DFT results

When In2Te3 (space group I-4) is calculated with r2SCAN+rVV10, the volumetric mass density is 5.29 g/cm^3, the decomposition energy ΔEd (compound minus competing phases) is 19 meV atom⁻¹, the atomisation energy per atom is 2.96 eV per atom and the DOS at the Fermi level is 0.00 per eV per atom. Experiment gives In2Te3 (F-43m) a cohesive energy of 2.72 eV per atom (heats of formation). Experiment gives In2Te3 (sphalerite, F-43m) a density of 5.8 g/cm³ (high-temperature form).

When BiPd4Te3 (space group P-6m2) is calculated with r²SCAN, the heat of formation is -0.35 eV per atom.

We ran r²SCAN on SrAg3Al2 (space group P6/mmm) and found that its magnetic moment is 0.00 Bohr magnetons per atom.

We ran r²SCAN on Ti3BC (space group R-3m) and found that its bulk modulus B is 155 GPa.